First-principles data

* Ba3BPO3 (space group P63/mmc, no. 194): PBEsol elastic constant C33 59.33 GPa, elastic constant C44 24.15 GPa, Poisson's ratio (Voigt–Reuss–Hill average) 0.248, polycrystalline longitudinal elastic wave velocity v_l 4.304 km/s, polycrystalline transverse sound velocity 2.492 km/s, θ_D from elastic constants 295.6 K
* PdCo3Si4 (space group R3, no. 146): PBE bulk modulus K 199 GPa
* CdZnNI (space group R3m, no. 160): SevenNet-0 (machine-learned potential) formation energy 0.15 eV per atom
* Pb3C2Ge (space group Imm2, no. 44): PBE+D3 mean atomic volume 22.9 Å^3/atom
* HfAsI (space group P3m1, no. 156), +1% biaxial strain in the (0001) plane: WC calculated band gap E_g 1.20 eV
* SbTe (space group Fm-3m, no. 225), on the lattice of BiTe: PBEsol calculated band gap E_g 0.00 eV
* H-LaBO3: MACE-MPA-0 (machine-learned potential) formation energy -3.27 eV per atom
* RuAgO3 (space group Fd-3m), +1.5% uniaxial strain along [111], other dimensions held: PET-OMAD-S (machine-learned potential) elastic strain energy 2.028 meV/atom, uniaxial stress (+ tensile, − compressive) 3.423 GPa
* Fe5Pt3Ni2 (space group P4/mmm, no. 123), at 10 GPa: TPSS calculated band gap E_g 0.00 eV
* In3ScO6 (space group R3, no. 146): PBE m_e* 0.25 m_e
* MoNbCo6 (space group P4/mmm, no. 123): PET-OMat-S (machine-learned potential) min. optical phonon freq. at Γ (imag. as negative) 145.8 cm-1
* cubic perovskite CsMgF3, +3% uniaxial strain along [111], other dimensions held: PBE calculated band gap E_g 6.34 eV